TaNiGe (tantalum nickel germanide) (Pnma), (001) facet, 14.2 Å film by DFT-PBEsol → E_surf 2.73 J m⁻²